Simulation summary

1. ordered In0.5Al0.5N [P3m1], substitutional S on the N site (next to 4 In), 25% S doping: DFT-r2SCAN a-axis length 3.349 angstrom, length of lattice vector c 12.06 angstrom, ⟨d⟩ from the doped site to its 4 NNs 2.555 angstrom, volumetric strain based on volume per atom 13.10 %
2. SnTiS3Se [P3m1], substitutional Sb on the Sn site, substituted fraction x = 1/4: PBE+rVV10L (remark: doubtful: the moment doesn't fit the electron count, so bands are partly filled on this k-mesh) total magnetization of the cell 0.556 μ_B, maximum local spin moment 0.070 μ_B